First-principles data

RbSiHSe in P21/m; r2SCAN+rVV10; net spin moment 0.00 μB per atom
La2Au in No. 62; GGA-PBE; net spin moment 0.00 μB per atom
Ga2PTe in R3m; r2SCAN+rVV10; net spin moment 0.00 μB per atom
Tm2Ni4InAl in No. 25; GGA-PBEsol (remark: 4f moments left out); net spin moment 0.00 μB per atom
LiGdOSe in No. 129; r²SCAN; net spin moment 0.00 μB per atom
KOs2B2 in No. 139; r²SCAN; net spin moment 0.00 μB per atom
Rb4KF5 in I4/m; r²SCAN; net spin moment 0.00 μB per atom
Y3AsO6 in No. 2; r2SCAN+rVV10; net spin moment 0.00 μB per atom
NaPt3P in No. 129; r²SCAN; net spin moment 0.00 μB per atom
HfNF in Pmmn; r2SCAN+D4; net spin moment 0.00 μB per atom
TaCo2Ni in Ama2; r²SCAN (remark: the magnetic order is undecided); net spin moment 0.00 μB per atom
Nd2P2SeS in No. 2; r²SCAN (remark: 4f moments left out); net spin moment 0.00 μB per atom
Fe2PdS6 in P21/c; r2SCAN+rVV10 (remark: the magnetic order is undecided); net spin moment 0.02 μB per atom
ErPt in No. 62; r²SCAN (remark: 4f moments left out); net spin moment 0.00 μB per atom
Pt2Pb3 in P-3m1; r2SCAN+rVV10; net spin moment 0.00 μB per atom
CsLi3Pt6 in No. 162; r²SCAN; net spin moment 0.00 μB per atom
HfZr2 in Cmcm; r²SCAN; net spin moment 0.00 μB per atom
KTlCO3 in C2/c; r²SCAN; net spin moment 0.00 μB per atom
LuThSb in I4/mmm; r2SCAN+rVV10 (remark: the magnetic order is undecided); net spin moment 0.00 μB per atom
LuNiGa5 in No. 123; r²SCAN; net spin moment 0.00 μB per atom
layered LiCoO2 in R-3m; r²SCAN; net spin moment 0.00 μB per atom
ZrTe5 in No. 63; r2SCAN+rVV10; net spin moment 0.00 μB per atom
Na3ErCl6 in Pca21; r2SCAN+rVV10 (remark: 4f moments left out); net spin moment 0.00 μB per atom
GaOCl in No. 29; r²SCAN; net spin moment 0.00 μB per atom